{"compound": "reaction Ru(Me-amd)2(CO)* → Ru(Me-amd)(CO)* + Me-amd* on Al/Ru-terminated RuAl(110)", "system": "Me-amd: N,N'-dimethylacetamidinate", "method": "RPBE//rev-vdW-DF2", "remark": "this method puts whole depositions too far uphill", "reaction energy E_rxn, non-interacting separate adsorbates [eV]": -0.71}